Computed values

Task: estimate the LDA result for the point defect Se_Te^0 (site 1 of 4) in Cd7MgSe4Te4 (P3m1) (48-atom cell, from the pure elements) (remark: doubtful: it includes the strain energy of another functional's geometry).
Answer: E_form -0.21 eV

Task: estimate the SOGGA result for the point defect V_Ba^0 (site 3 of 3) in Bi2Ba4O (P21/m) (28-atom cell, from the pure elements) (remark: doubtful: it includes the strain energy of another functional's geometry).
Answer: E_form 3.42 eV

Q: What does optB86b-vdW give for the point defect V_Pt^0 in PtRh2Nb (P4/mmm) (32-atom cell, from the pure elements) (remark: doubtful: it includes the strain energy of another functional's geometry)?
A: The E_form is 2.95 eV.

Q: What does HSE06 give for a neutral C vacancy (site 2 of 2) in TaNbC2 (R3m) (28-atom cell, from the pure elements) (remark: doubtful: it includes the strain energy of another functional's geometry)?
A: The E_form is 2.42 eV.